NaCuSe (space group Cmme), -1% biaxial strain in the (001) plane
functional: PBEsol
theoretical smallest direct gap: 1.973 eV

K2SiAsP (space group Ima2)
functional: BEEF-vdW
theoretical smallest direct gap: 1.659 eV

Pb5SnS6 (space group P2/m), at 3 GPa
functional: HSE06
theoretical smallest direct gap: 0.274 eV

Zn5HgS6 (space group P1, triclinic), constrained to the Zn5HgSe6 lattice
functional: PBEsol+D3(BJ)
theoretical smallest direct gap: 1.262 eV

Ag6PNbS8 (space group P-4m2, tetragonal)
functional: DD-RSH-CAM
theoretical smallest direct gap: 3.665 eV

PbN3Cl (space group P21/m, monoclinic)
functional: GW (G₀W₀@r2SCAN)
theoretical smallest direct gap: 4.437 eV
median photon energy hν for optical transitions: 7.165 eV

In2Al4Sb3As3 (space group P3m1)
functional: HSE06
theoretical smallest direct gap: 0.330 eV

Na2PbSiSe4 (space group I-42m, tetragonal)
functional: MS2
theoretical smallest direct gap: 2.391 eV